compound & space group & method & result \\
\hline
orthorhombic MgMoO$_3$ & Pnma, no. 62 & r2SCAN+U & calculated E$_g$ 1.3 eV \\
monoclinic Sr$_5$C$_2$Te & Cm, no. 8 & r²SCAN & density ρ 3.20 g/cc; signed distance to the hull of all other phases (positive above) 68 meV atom⁻¹; E$_{coh}$ 3.82 eV atom⁻¹; density of states at the Fermi energy 0.26 per eV per atom \\